Relaxed structures from a DFT study of C on O's site next to La on Zr's site in ZrO2 (P21/c)

They can include metastable forms and reference structures, such as a clean host or a free molecule. Learned potentials proposed many of the starting structures, and made any amorphous part.

A periodic cell (CLaO95Zr47, charge +3), relaxed in r2SCAN:
144
Lattice="-4.2817 -10.4501 -5.2588 4.2817 -10.4501 5.2588 -11.1779 5.2251 5.2588" pbc="T T T"
Zr -3.362 -10.218 -3.681
O -4.97 -9.107 -2.706
O -4.468 -11.81 -2.454
O -4.505 -6.589 -2.531
O -2.602 -14.835 -1.778
O -7.792 -9.601 -1.843
O -2.663 -9.624 -1.769
O -2.773 -4.542 -1.675
Zr -6.052 -10.652 -1.531
Zr -6.122 -5.477 -1.523
Zr -3.793 -13.296 -1.061
Zr -8.984 -8.079 -1.1
Zr -3.844 -8.061 -1.085
O -2.054 -17.505 -0.87
O -2.062 -7.032 -0.892
O -7.224 -12.185 -0.849
O -2.045 -12.238 -0.839
O -12.42 -6.96 -0.824
O -7.251 -7.003 -0.821
O -5.398 -14.413 -0.096
O -0.072 -14.385 -0.064
O -10.561 -9.184 -0.105
O -5.423 -9.199 -0.109
O -0.292 -9.135 -0.129
O -5.438 -3.983 -0.112
O -10.538 -3.939 -0.101
O -0.298 -3.943 -0.112
O -0.097 -19.514 0.045
O -4.908 -11.724 0.122
O -10.081 -6.49 0.112
O -4.922 -6.488 0.089
O 0.153 -1.373 0.195
O -3.03 -3.336 0.669
O -3.074 -13.938 0.844
O -8.236 -8.708 0.837
O -3.141 -8.637 0.844
O -8.221 -3.464 0.834
O -13.299 -3.462 0.885
Zr -1.367 -18.088 1.107
Zr -6.477 -12.826 1.101
Zr -1.373 -12.845 1.081
Zr -11.654 -7.624 1.083
Zr -6.488 -7.624 1.101
Zr -1.4 -7.558 1.074
Zr -11.603 -2.385 1.118
Zr -6.494 -2.391 1.1
Zr -1.255 -2.495 1.272
Zr -4.288 -15.466 1.546
Zr -9.412 -10.224 1.549
Zr -4.269 -10.239 1.511
Zr 0.672 -10.116 1.478
Zr -9.396 -4.995 1.517
Zr -4.243 -4.974 1.483
Zr 0.946 -5.049 1.538
Zr -4.245 0.198 1.506
Zr 0.83 -15.593 1.615
O -2.494 -5.984 1.745
O -2.444 -0.847 1.665
O -2.54 -16.543 1.8
O -7.678 -11.3 1.829
O -2.53 -11.289 1.758
O -12.823 -6.094 1.812
O -7.681 -6.111 1.827
O -7.651 -0.856 1.808
O -0.739 -14.352 2.521
O -5.841 -14.315 2.527
O -10.986 -9.084 2.529
O -5.835 -9.086 2.517
O -0.852 -9.047 2.458
O -10.963 -3.89 2.531
O -5.821 -3.877 2.502
O -5.84 1.336 2.521
O -0.623 -3.905 2.577
O -5.348 -11.785 2.736
O -0.294 -11.803 2.693
O -10.493 -6.57 2.727
O -5.308 -6.539 2.692
O -0.212 -6.547 2.745
O -10.505 -1.354 2.747
O -5.336 -1.344 2.726
O -5.349 -17.032 2.756
O -10.475 -11.752 2.769
O 1.287 -9.686 3.428
O -3.47 -4.298 3.38
O -8.651 -14.804 3.473
O -3.542 -14.829 3.475
O -3.539 -9.626 3.463
O -8.649 -4.361 3.454
O -8.663 0.851 3.468
O -8.662 -9.54 3.553
Zr -6.913 -15.887 3.747
Zr -6.913 -10.658 3.718
Zr -1.8 -10.658 3.733
Zr -12.089 -5.431 3.711
Zr -6.907 -5.418 3.697
Zr -1.777 -5.426 3.746
Zr -12.103 -0.211 3.742
Zr -6.913 -0.217 3.742
Zr -12.05 -10.672 3.754
Zr 0.306 -13.355 4.087
Zr -9.862 -7.974 4.095
Zr -4.622 -8.042 4.083
Zr -4.679 -2.814 4.144
Zr -4.695 -13.268 4.155
Zr -9.771 -13.231 4.19
Zr 0.397 -8.012 4.164
Zr -9.834 -2.83 4.155
Zr -9.84 2.381 4.155
O -8.063 -12.186 4.45
O -2.936 -12.211 4.425
O -2.913 -6.991 4.385
O -8.11 -1.757 4.446
O -8.075 -6.982 4.536
O -6.242 -9.162 5.133
O -6.253 -3.953 5.136
O -1.145 -9.192 5.161
O -0.593 -11.743 5.325
O -10.937 -6.45 5.348
O -5.675 -6.447 5.293
O -10.962 -11.704 5.385
O -5.753 -11.69 5.367
O -0.645 -6.497 5.39
O -10.932 -1.257 5.37
O -5.777 -1.256 5.378
O 1.22 -8.733 6.04
O -3.986 -8.658 6.088
O -9.078 -3.582 6.12
O -3.917 -3.455 6.055
O -9.109 1.729 6.073
Zr -7.022 -7.638 6.254
Zr -2.217 -7.633 6.384
Zr -7.335 -2.388 6.353
O -9.21 -8.431 6.616
Zr -5.087 -10.258 6.801
Zr -5.061 -4.956 6.793
O -8.507 -11.191 6.996
O -8.778 -6.398 7.089
O -3.353 -6.058 7.054
O -8.52 -0.883 7.077
C -9.303 -7.512 7.539
O -6.696 -9.105 7.771
O -6.62 -3.793 7.763
O -6.171 -6.596 7.874
La -7.867 -5.282 9.093

A periodic cell (CLaO95Zr47, net moment 1 μB), relaxed in r2SCAN:
144
Lattice="-4.2817 -10.4501 -5.2588 4.2817 -10.4501 5.2588 -11.1779 5.2251 5.2588" pbc="T T T"
La -3.419 -10.408 -3.879
O -5.067 -9.065 -2.693
O -4.453 -6.556 -2.532
O -4.611 -11.942 -2.404
O -2.613 -14.798 -1.808
O -7.827 -9.606 -1.787
O -2.618 -4.293 -1.804
O -2.606 -9.578 -1.708
Zr -6.071 -10.662 -1.49
Zr -6.069 -5.48 -1.544
Zr -8.977 -8.059 -1.103
Zr -3.821 -8.09 -1.121
Zr -3.808 -13.321 -1.037
O -2.114 -17.387 -0.829
O -7.239 -12.195 -0.794
O -2.096 -12.203 -0.799
O -7.242 -6.996 -0.829
O -12.514 -6.887 -0.765
O -2.102 -6.945 -0.81
O -0.287 -19.469 -0.29
O -5.434 -3.966 -0.159
C -0.561 -1.428 -0.191
O -5.4 -14.428 -0.07
O -0.24 -14.382 -0.107
O -10.559 -9.186 -0.123
O -5.403 -9.193 -0.084
O -0.231 -9.165 -0.097
O -10.55 -3.96 -0.098
O -0.273 -4.031 -0.06
O -10.093 -6.503 0.103
O -4.933 -6.503 0.101
O -4.913 -11.721 0.165
O -8.241 -8.687 0.832
O -8.233 -3.465 0.84
O -3.193 -3.513 0.779
O -13.36 -3.32 0.778
O -3.067 -13.943 0.869
O -3.097 -8.679 0.853
Zr -1.316 -18.068 1.088
Zr -6.481 -12.837 1.124
Zr -1.332 -12.844 1.104
Zr -11.616 -7.644 1.114
Zr -6.497 -7.628 1.101
Zr -1.356 -7.614 1.109
Zr -11.64 -2.378 1.104
Zr -6.499 -2.394 1.097
Zr -1.497 -2.59 1.353
Zr 0.915 -15.442 1.522
Zr -9.395 -10.231 1.53
Zr -4.243 -10.231 1.538
Zr 0.855 -10.211 1.495
Zr -4.3 -5.062 1.526
Zr -9.418 -5.016 1.542
Zr 0.909 -5.025 1.53
Zr -4.246 0.218 1.531
Zr -4.271 -15.471 1.559
O -2.53 -16.558 1.808
O -7.661 -11.302 1.802
O -2.495 -11.305 1.812
O -7.649 -6.066 1.78
O -2.53 -6.088 1.823
O -7.667 -0.847 1.794
O -12.607 -6.108 1.879
O -2.585 -0.924 1.855
O -5.842 -14.33 2.545
O -0.681 -14.332 2.527
O -10.981 -9.103 2.52
O -5.825 -9.099 2.525
O -0.717 -9.109 2.514
O -10.968 -3.861 2.537
O -5.821 -3.891 2.488
O -5.84 1.342 2.514
O -0.662 -4.002 2.599
O -10.498 -11.759 2.724
O -0.163 -11.808 2.75
O -5.343 -6.579 2.736
O -5.362 -1.355 2.731
O -5.361 -17.027 2.758
O -5.339 -11.795 2.762
O -10.377 -6.578 2.772
O -0.205 -6.592 2.752
O -10.494 -1.323 2.764
O -8.671 -14.799 3.448
O -8.651 -9.581 3.447
O 1.575 -9.592 3.43
O -3.474 -4.327 3.421
O -3.524 -14.833 3.472
O -3.515 -9.604 3.481
O -8.651 -4.354 3.458
O -8.664 0.878 3.468
Zr -12.071 -10.654 3.74
Zr -1.767 -10.667 3.736
Zr -6.895 -10.644 3.73
Zr -6.927 -5.437 3.718
Zr -12.084 -0.23 3.75
Zr -6.911 -0.214 3.715
Zr -6.945 -15.887 3.752
Zr -1.78 -5.473 3.762
Zr -12.068 -5.442 3.757
Zr 0.395 -13.329 4.143
Zr -9.784 -13.207 4.137
Zr -4.677 -2.829 4.139
Zr -9.879 2.368 4.131
Zr -4.69 -13.285 4.172
Zr -9.818 -8.053 4.155
Zr -4.693 -8.062 4.162
Zr 0.449 -8.045 4.171
Zr -9.844 -2.825 4.157
O -8.049 -12.156 4.407
O -2.936 -12.213 4.429
O -8.065 -6.99 4.416
O -2.967 -6.984 4.447
O -8.102 -1.734 4.411
O 2.497 -12.199 4.486
O -6.242 -3.947 5.097
O -6.267 -9.172 5.16
O -1.124 -9.188 5.153
O -5.76 -6.481 5.34
O -10.931 -11.66 5.357
O -5.755 -11.702 5.381
O -0.602 -11.728 5.359
O -10.946 -6.483 5.373
O -0.641 -6.508 5.39
O -10.926 -1.297 5.387
O -5.768 -1.254 5.351
O -9.086 -8.683 6.086
O -3.957 -8.695 6.099
O 1.219 -8.719 6.076
O -9.078 -3.469 6.086
O -3.921 -3.481 6.064
O -9.172 1.827 6.099
Zr -7.346 -7.603 6.347
Zr -7.352 -2.351 6.309
Zr -2.212 -7.636 6.372
Zr -5.077 -5.012 6.736
Zr -5.133 -10.232 6.792
O -8.566 -6.064 6.978
O -8.523 -0.837 7.041
O -8.52 -11.266 7.067
O -3.369 -6.092 7.075
O -6.625 -3.818 7.662
O -6.708 -9.088 7.789
O -6.19 -6.544 7.928
Zr -7.76 -5.2 8.74

A periodic cell (CLaO95Zr47, charge -1), relaxed in r2SCAN:
144
Lattice="-4.2817 -10.4501 -5.2588 4.2817 -10.4501 5.2588 -11.1779 5.2251 5.2588" pbc="T T T"
La -3.43 -10.411 -3.898
O -5.082 -9.063 -2.688
O -4.455 -6.565 -2.536
O -4.612 -11.926 -2.401
O -2.619 -14.802 -1.805
O -7.837 -9.602 -1.775
O -2.643 -4.375 -1.792
O -2.614 -9.589 -1.702
Zr -6.08 -10.662 -1.492
Zr -6.051 -5.463 -1.543
Zr -8.978 -8.054 -1.099
Zr -3.824 -8.098 -1.122
Zr -3.817 -13.32 -1.047
O -2.122 -17.388 -0.827
O -7.246 -12.197 -0.788
O -2.099 -12.209 -0.798
O -7.239 -6.985 -0.83
O -2.092 -6.977 -0.816
O -12.516 -6.904 -0.778
O -0.288 -19.441 -0.287
O -5.409 -3.955 -0.163
C -0.448 -1.428 -0.167
O -5.406 -14.424 -0.073
O -0.246 -14.383 -0.113
O -10.554 -9.191 -0.123
O -5.406 -9.194 -0.081
O -0.234 -9.184 -0.093
O -0.271 -4.097 -0.064
O -10.55 -3.967 -0.099
O -10.099 -6.507 0.103
O -4.927 -6.498 0.097
O -4.919 -11.721 0.166
O -8.241 -8.682 0.836
O -8.23 -3.472 0.839
O -3.183 -3.49 0.793
O -13.358 -3.316 0.772
O -3.073 -13.941 0.867
O -3.104 -8.681 0.859
Zr -1.321 -18.069 1.091
Zr -1.33 -12.851 1.11
Zr -6.489 -12.838 1.128
Zr -11.635 -7.658 1.101
Zr -6.492 -7.624 1.096
Zr -1.355 -7.625 1.111
Zr -11.637 -2.382 1.098
Zr -6.488 -2.399 1.089
Zr -1.464 -2.524 1.306
Zr 0.916 -15.451 1.521
Zr -9.398 -10.232 1.527
Zr -4.245 -10.235 1.542
Zr 0.86 -10.224 1.507
Zr -9.422 -5.023 1.543
Zr -4.288 -5.046 1.516
Zr 0.899 -5.029 1.524
Zr -4.26 0.22 1.54
Zr -4.27 -15.468 1.56
O -2.524 -16.544 1.807
O -7.657 -11.293 1.799
O -2.497 -11.309 1.814
O -7.652 -6.071 1.78
O -2.525 -6.082 1.81
O -7.662 -0.85 1.78
O -12.613 -6.127 1.882
O -2.617 -0.916 1.874
O -5.841 -14.329 2.546
O -0.664 -14.326 2.523
O -10.984 -9.108 2.517
O -5.826 -9.098 2.526
O -0.719 -9.111 2.518
O -10.972 -3.872 2.536
O -5.825 -3.893 2.486
O -5.849 1.349 2.517
O -0.663 -3.983 2.587
O -10.497 -11.76 2.725
O -5.341 -6.58 2.726
O -5.371 -1.358 2.733
O -5.362 -17.024 2.758
O -5.341 -11.796 2.764
O -0.164 -11.806 2.753
O -10.376 -6.582 2.775
O -0.21 -6.593 2.754
O -10.492 -1.34 2.762
O -3.49 -4.339 3.432
O -8.674 -14.805 3.451
O -3.518 -14.829 3.472
O -8.654 -9.584 3.452
O -3.517 -9.609 3.484
O 1.557 -9.612 3.462
O -8.652 -4.366 3.459
O -8.677 0.842 3.47
Zr -12.078 -10.656 3.738
Zr -1.763 -10.674 3.74
Zr -6.895 -10.643 3.737
Zr -6.923 -5.442 3.713
Zr -6.941 -0.211 3.715
Zr -6.957 -15.898 3.751
Zr -12.076 -5.453 3.756
Zr -1.78 -5.46 3.75
Zr -12.078 -0.254 3.75
Zr 0.484 -13.31 4.148
Zr -9.792 -13.212 4.132
Zr -4.684 -2.825 4.142
Zr -9.96 2.408 4.147
Zr -4.692 -13.287 4.175
Zr -9.823 -8.055 4.156
Zr -4.692 -8.061 4.16
Zr 0.444 -8.047 4.175
Zr -9.846 -2.839 4.163
O 2.534 -12.332 4.414
O -8.044 -12.163 4.394
O -2.939 -12.216 4.427
O -8.07 -6.989 4.42
O -2.962 -6.985 4.437
O -8.099 -1.76 4.413
O -6.248 -3.952 5.101
O -6.267 -9.171 5.162
O -1.133 -9.183 5.153
O -5.761 -6.481 5.327
O -10.935 -11.656 5.354
O -5.754 -11.704 5.383
O -0.604 -11.718 5.359
O -10.949 -6.493 5.377
O -0.644 -6.5 5.389
O -10.92 -1.334 5.392
O -5.775 -1.259 5.359
O -9.095 -8.681 6.096
O -3.958 -8.688 6.099
O 1.204 -8.705 6.09
O -9.081 -3.481 6.095
O -3.934 -3.472 6.075
O -9.169 1.802 6.099
Zr -7.354 -2.365 6.322
Zr -7.352 -7.598 6.352
Zr -2.215 -7.63 6.37
Zr -5.098 -5.013 6.741
Zr -5.127 -10.226 6.809
O -8.51 -11.268 7.048
O -8.577 -6.073 6.996
O -8.528 -0.85 7.046
O -3.369 -6.082 7.067
O -6.64 -3.83 7.68
O -6.721 -9.089 7.791
O -6.188 -6.54 7.897
Zr -7.778 -5.241 8.812
